Mg2Rh4ZnSi (P4/mmm)
functional: PBEsol
volume: 13 Å³/atom

NbZrCN (R3m)
functional: PBEsol
resistivity from phonons at 300 K (in the basal plane): 19.25 μΩ cm
resistivity from phonons at 300 K (along c): 28.20 μΩ cm
electron-phonon coupling constant λ: 0.695
electrons' mean free path at 300 K: 4.472 nm

CsKAu2Se2 (Amm2)
functional: HSE06
highest zone-centre vibration of the computed cell: 230.9 cm⁻¹

SrCaO₂ (I4₁/amd, No. 141)
functional: SOGGA11
formation energy: -2.2 eV/atom

BaAgAu2Ga (I-4m2)
functional: r2SCAN
volume: 24 Å³/atom

Sr₂Bi₂S₅ (C2/m, No. 12)
functional: r2SCAN
volume: 29 Å³/atom

Hg2GeSiAs4 (I-4)
functional: PBEsol
bulk modulus: 64 GPa

TiSi₃C₄ (P3m1, No. 156)
functional: r2SCAN
mean electron effective mass: 0.91 m_e

BaIrSiO₆ (P312, No. 149)
functional: r2SCAN
density: 6.047 g/cm³
mean distance to the nearest neighbour: 1.906 Å

HfZrPt₂Ga₄ (Amm2, No. 38)
functional: LDA
density of states within about 0.4 eV of the Fermi level: 0.399 states/eV per atom

Cs₃K₂AgSb₂ (R3̄m, No. 166), ε_biax = -3% in the (0001) plane
functional: PET-OMAD-S (machine-learned potential)
lowest optical phonon at the zone centre (negative if imaginary): 40.25 cm⁻¹

ZnY₃C (Pm3̄m, No. 221)
functional: MACE-MPA-0 (machine-learned potential)
bulk modulus: 68 GPa

Ba₂AlSbO₆ (Fm3̄m, No. 225)
functional: r2SCAN
formation energy: -2.7 eV/atom

MgHg₄SeTe₄ (Imm2, No. 44), at 4 GPa
functional: r2SCAN
remark: without LO-TO splitting
highest zone-center phonon frequency: 314 cm-1

T′-La2CuO4 (I4/mmm), +2% biaxial strain in the (110) plane
functional: PET-MAD-S 1.6 (machine-learned potential)
lowest optical phonon at the zone centre (negative if imaginary): 107.5 cm⁻¹

Sc₂NiAs (Amm2, No. 38), (001) in-plane biaxial strain of -3%, no out-of-plane cell relaxation
functional: HSE06
lowest optical phonon at the zone centre (negative if imaginary): 147.0 cm⁻¹